DFT results

Pt on Zr's site in amorphous ZrB2, mean over sites | PBEsol on r2SCAN geometries (remark: not checked against measurements; a learned potential made the glass; some hops differ from the host atom's; some hops end in hardly any well; sites were chosen for an easy hop of the host's atom) | Q − Q_self for the vacancy hop, with Zr as the self-diffusing atom (barrier difference less binding) -0.61 eV
Mg on Zr's site in amorphous Cu50Zr50, mean over sites | PBEsol on r2SCAN geometries (remark: the same calculation in r2SCAN missed its lab check; a learned potential made the glass; only 1 site gave a value; sites were chosen for an easy hop of the host's atom) | Q − Q_self for the vacancy hop, with Zr as the self-diffusing atom (barrier difference less binding) 0.18 eV